Simulation summary

lone antimony adatom on monolayer MoSe₂, unreacted with the surface; PBEsol (remark: the same calculation in r2SCAN+rVV10 missed its lab check); single-atom adsorption strength relative to the gas-phase atom (higher = more strongly bound): 0.33 eV
a single Fe adatom on Rh(111), unreacted with the surface; PBEsol (remark: the same calculation in r2SCAN+rVV10 missed its lab check); single-atom adsorption strength relative to the gas-phase atom (higher = more strongly bound): 4.69 eV
single In adatom on 4H-SiC(0001), with one H on each top Si atom, unreacted with the surface; r2SCAN+rVV10 (remark: this method missed its lab check); single-atom adsorption strength relative to the gas-phase atom (higher = more strongly bound): 0.35 eV
a single Nb adatom on monolayer MoTe2, unreacted with the surface; r2SCAN+rVV10 (remark: this method missed its lab check; rests on an intact structure that is metastable against reacting with the surface); single-atom adsorption strength relative to the gas-phase atom (higher = more strongly bound): 2.15 eV
single Zn atom adsorbed on the pristine β-Mo₂N(001) surface, unreacted with the surface; PBEsol (remark: the same calculation in r2SCAN+rVV10 missed its lab check); single-atom adsorption strength relative to the gas-phase atom (higher = more strongly bound): 1.78 eV
single Mg adatom on bare C54-TiSi2(001), unreacted with the surface; r2SCAN+rVV10 (remark: this method missed its lab check; rests on an intact structure that is metastable against reacting with the surface; the thin slab distorts; the surface is metastable, as it has a lower form); single-atom adsorption strength relative to the gas-phase atom (higher = more strongly bound): 1.24 eV
isolated magnesium adatom on Ru(0001) at full hydrogen coverage of the fcc hollows, unreacted with the surface; r2SCAN+rVV10 (remark: this method missed its lab check); single-atom adsorption strength relative to the gas-phase atom (higher = more strongly bound): 1.63 eV
one adsorbed Ta atom on the bare (110) surface of NiAl, unreacted with the surface; RPBE (remark: the same calculation in r2SCAN+rVV10 missed its lab check); single-atom adsorption strength relative to the gas-phase atom (higher = more strongly bound): 4.54 eV